First-principles data

PBEsol on r²SCAN+rVV10 geometries gives an isolated slab with 6 metal-atom layers built from bulk ferroelectric Pca21 HfO2 in the (001) orientation (polar axis c, each 1 by 2 cell of 52 Å² takes up 2 OH⁻ on the positive face and as many H⁺ on the negative, and has 1 O vacancy plus mid-film doping with 1 Be for Hf) (remark: not checked against measurements; includes a rearrangement of a face) a solution energy per beryllium atom from wurtzite BeO, releasing monoclinic HfO2 of 1.228 eV per Be.
PBEsol on r²SCAN+rVV10 geometries gives free-standing TiO2 in the rutile structure (P42/mnm, (110) slab, thickness = 6 cation layers) (2×1 cell, bare, 1 Be_Ti + 1 V_O per 38 Å² cell, dopants in the second cation layer) (remark: not checked against measurements) a solution energy (taking up wurtzite BeO and giving off rutile TiO2) of 2.085 eV per Be and a doping-induced shift of the dopant-side vacuum level relative to the far-side vacuum level of 0.07 eV.